Relaxed structures from a DFT study of the gas-phase protolysis MgCp2 + HI → MgCpI + CpH

They can include metastable forms and fragments. Learned potentials proposed many of the starting structures.

A free molecule (5 C, 5 H, 1 I and 1 Mg atoms, singlet), relaxed in ωB97X-D3(BJ):
12
pbc="F F F"
Mg 0.622 -1.204 0.431
C -0.515 -0.08 -1.213
H -0.782 -0.532 -2.169
C 0.682 0.638 -0.933
H 1.494 0.832 -1.636
C 0.619 1.089 0.416
H 1.373 1.689 0.928
C -0.617 0.649 0.969
H -0.976 0.853 1.979
C -1.317 -0.073 -0.038
H -2.307 -0.521 0.066
I 1.725 -3.341 1.2

The products' complex (10 C, 11 H, 1 I and 1 Mg atoms, singlet), relaxed in ωB97X-D3(BJ):
23
pbc="F F F"
Mg -0.851 -0.003 0.558
C 2.933 -0.896 1.101
H 3.587 -1.275 1.889
C 2.579 0.552 0.938
H 3.466 1.169 0.701
C 1.618 0.542 -0.219
H 1.201 1.438 -0.687
C 1.485 -0.737 -0.669
H 0.902 -1.054 -1.538
C 2.299 -1.634 0.165
H 2.35 -2.717 0.044
C -1.528 0.622 -1.595
H -0.824 0.813 -2.407
C -2.128 -0.629 -1.286
H -1.976 -1.567 -1.823
C -3.013 -0.43 -0.187
H -3.629 -1.196 0.286
C -2.95 0.935 0.186
H -3.504 1.401 1.002
C -2.025 1.587 -0.677
H -1.777 2.65 -0.664
I -0.351 -0.537 3.022
H 2.136 0.967 1.86
